Simulation summary

## Co(acac)3 adsorbed on Si-terminated CoSi2(111) precovered with 6.1 Co per nm², 1.49 nm² cell, acac: acetylacetonate
rev-vdW-DF2 results
shortest C–Co bond length between adsorbate and surface: 2.01 Å
shortest O–Si bond length between adsorbate and surface: 1.84 Å
shortest O–Co bond length between adsorbate and surface: 2.00 Å
largest C-C bond length inside the adsorbate: 1.52 Å
longest Co–O bond in the adsorbed species: 1.95 Å
longest C–O bond in the adsorbed species: 1.44 Å